Simulation summary

formula, space group, observed, functional, remark, energy of formation [eV/atom]
ZnLi₃, Pm3̄m, -, DFT (LDA), -, -0.1
alpha-As2Te3, C2/m, formation enthalpy -9 kcal/mol (298 K), DFT (LDA), doubtful: it includes the strain energy of another functional's geometry, 0.0
ZnRuGa, Pmmm, -, SOGGA, -, -0.1
InBi3Sb4O12, P1, -, DFT (r2SCAN), -, -1.4
LuZr₄, I4/m, -, PET-OMat-S (machine-learned potential), -, 0.1
Y₂ScInO, P4/mmm, -, OFR2, -, -1.5
Hg₂Zn₃S₅, R3m, -, r2SCAN+D4, -, -0.7
BaZnGa2Si, I-4m2, -, optB88-vdW, doubtful: it includes the strain energy of another functional's geometry, -0.3